r²SCAN+rVV10 predicts that Fm-3m Co2FeAl(100) on Fm-3m LiF(100) (remark: this method failed a lab check: work of separation) has a work of interfacial separation of 0.962 J/m^2. r²SCAN+rVV10 with HSE06 band edges gives Fm-3m SrF2(110) on P-4m2 AlGaAs2(100) [zincblende (110)] a valence band discontinuity ΔE$_{v}$ (positive if higher in SrF$_{2}$) of -6.48 eV and a conduction band discontinuity ΔE$_{c}$ (positive if higher in SrF$_{2}$) of 0.842 eV. DFT-r2SCAN predicts that BAs(001) with a Dy overlayer has a specific interface energy γ$_{i}$ of -1.88 J/m^2. DFT-r2SCAN gives InAlP$_{2}$(110) with an Au overlayer a specific interface energy γ$_{i}$ of 0.469 J/m^2. r²SCAN+rVV10 with HSE06 band edges gives orthorhombic BaNb$_{2}$O$_{6}$(021) with a cubic AgBr(110) overlayer, coincidence cell 3 a valence band discontinuity ΔE$_{v}$ (positive if higher in AgBr) of 1.99 eV and a conduction band discontinuity ΔE$_{c}$ (positive if higher in AgBr) of -0.410 eV. r²SCAN+rVV10 with HSE06 band edges predicts that P63mc ZnO(0001)A on P-3m1 Tm2O2S(0001) (remark: 4f levels left out) has a valence band discontinuity ΔE$_{v}$ (positive if higher in ZnO) of -0.582 eV and a conduction band discontinuity ΔE$_{c}$ (positive if higher in ZnO) of -2.19 eV. r²SCAN+rVV10 gives hexagonal MoC(11$\bar{2}$0)/tetragonal NbPd$_{3}$(112) a work of interfacial separation of 4.72 J/m^2, a minimum distance across the interface d$_{min}$ of 2.24 Å and a Φ(MoC) − Φ(NbPd$_{3}$) of -0.676 eV. r²SCAN+rVV10 predicts that Ni(111) on BeO(11−20) (wurtzite structure) (remark: this method failed a lab check: a work of adhesion's change between two substrates) has a work of separation (WoS) of 0.900 J/m^2, a work of adhesion (limited to the metal's work of cohesion) of 0.900 J/m^2 and a wetting angle θ of 129 deg. In experiments on Ni on BeO, the work of adhesion is 0.187 J/m² (liquid metal, hydrogen atmosphere, contact angle). r²SCAN+rVV10 with HSE06 band edges predicts that hexagonal LaZn$_{5}$(10$\bar{1}$0) on a tetragonal Ga$_{2}$AsP(001) [zincblende (100)] substrate (remark: this method failed a lab check: a barrier's change between two metals on one substrate) has a Schottky barrier height for electrons of 1.15 eV and a Schottky barrier height for holes of 0.607 eV. r²SCAN+rVV10 predicts that tetragonal Pt$_{3}$Ge(112)/orthorhombic MoO$_{3}$(100) (remark: this method failed a lab check: work of separation) has a work of interfacial separation of 0.665 J/m^2. DFT-PBEsol predicts that GeMoO$_{4}$ [C2/m] has a V/N of 10.1 A^3/atom. HSE06 + SOC predicts that the InGaAs (In content 93.75%)/GaAsSb (Sb content 81.25%) heterojunction (substrate: AlAs$_{0.375}$Sb$_{0.625}$(001)) has a conduction band discontinuity ΔE$_{c}$ (positive if higher in GaAs$_{0.1875}$Sb$_{0.8125}$) of 0.752 eV, a valence band discontinuity ΔE$_{v}$ (positive if higher in In$_{0.9375}$Ga$_{0.0625}$As) of -0.507 eV, a calculated E$_{g}$(In$_{0.9375}$Ga$_{0.0625}$As) of 0.334 eV and a calculated E$_{g}$(GaAs$_{0.1875}$Sb$_{0.8125}$) of 0.578 eV. r²SCAN+rVV10 gives rhombohedral BiI$_{3}$(0001)/monoclinic Ag$_{2}$ZnSiS$_{4}$(010) a work of interfacial separation of 0.227 J/m^2, a minimum distance across the interface d$_{min}$ of 3.17 Å and an interface dipole potential step ΔV of -0.300 eV. r²SCAN+rVV10 with HSE06 band edges predicts that rhombohedral Al$_{2}$O$_{3}$(01$\bar{1}$2) with an orthorhombic AlGaN$_{2}$(010) [wurtzite (10-10)] overlayer has a valence band discontinuity ΔE$_{v}$ (positive if higher in AlGaN$_{2}$) of 1.38 eV and a conduction band discontinuity ΔE$_{c}$ (positive if higher in AlGaN$_{2}$) of -2.43 eV. r²SCAN+rVV10 predicts that cubic BaO(100)/rhombohedral AgScO$_{2}$(01$\bar{1}$2) has a work of interfacial separation of 0.809 J/m^2, a minimum distance across the interface d$_{min}$ of 2.04 Å and an interface dipole potential step ΔV of -1.87 eV. DFT-r2SCAN predicts that HfTa$_{3}$Ni$_{3}$Al$_{5}$ [Cm] has a decomposition energy (negative if stable) of 71 meV per atom, an E$_{coh}$ per atom of 5.67 eV/atom and a N(E$_{F}$) of 0.63 per eV per atom. DFT-r2SCAN predicts that AlCa deposited on a-Al$_{2}$O$_{3}$ (remark: a learned potential made the glass; this method failed a lab check: effective work function on HfO₂) has an effective work function of 3.22 eV. DFT-HSE06 predicts that TiWC2 [P63/mmc] has a calculated bandgap of 0.00 eV. r²SCAN+rVV10 gives cubic Au(111)/hexagonal LaGa$_{2}$(0001) a work of interfacial separation of 2.78 J/m^2, a minimum distance across the interface d$_{min}$ of 2.93 Å and a Φ(Au) − Φ(LaGa$_{2}$) of 1.80 eV. r²SCAN with HSE06 band edges predicts that Mg3Ba on amorphous HfO2 (remark: a learned potential made the glass; doubtful) has a Schottky barrier height for holes of 4.68 eV. DFT-r2SCAN gives MgPd [P4/mmm] a crystal density of 6.93 g cm⁻³, an E$_{coh}$ per atom of 3.62 eV/atom and a N(E$_{F}$) of 0.323 per eV per atom. r²SCAN+rVV10 predicts that Ti$_{4}$W$_{2}$O [Fd$\bar{3}$m] (partner: Mg(0001)) has an adhesion energy per unit area on Mg(0001) calculated with r2SCAN+rVV10 of 2.39 J/m^2. r²SCAN+rVV10 gives orthorhombic TiSi(210)/orthorhombic BeSiN$_{2}$(010) a minimum distance across the interface d$_{min}$ of 2.02 Å and an interface dipole potential step ΔV of -0.0834 eV. r²SCAN+rVV10 predicts that Fm-3m LiF(100) on Pnma Ca2GeO4(100) has a work of interfacial separation of 0.673 J/m^2, a minimum distance across the interface d$_{min}$ of 1.90 Å and an interface dipole potential step ΔV of 0.828 eV.